Calculated properties

Compound	System	Theory	Remark	Adsorption energy before reaction (negative if bound) [eV]	Reaction energy (from the separated reactants to the separated products) [eV]	Reaction energy (from the separated reactants to the separated products, at the best site found) [eV]	Reaction energy (from the separated reactants to the adsorbed products, before desorption) [eV]	Desorption energy of the gaseous product [eV]
SiO2(101) (α-cristobalite, 4.9 single silanols/nm²)	reaction Ge-O-H* + SiCl4 → Ge-O-SiCl3* + HCl (next cycle's ligand exchange; following O-H* + GeCl4 → O-GeCl3* + HCl and then O-GeCl3* + H2O → O-GeCl2(OH)* + HCl and then O-GeCl2(OH)* + H2O → O-GeCl(OH)2* + HCl and then O-GeCl(OH)2* + H2O → O-Ge(OH)3* + HCl; the grafted Ge is bonded to one O of the surface), 1.63 nm² supercell	HSE06-D3(BJ)//r2SCAN+rVV10	not checked against measurements	-0.50	-0.48	-0.59	-0.78	0.30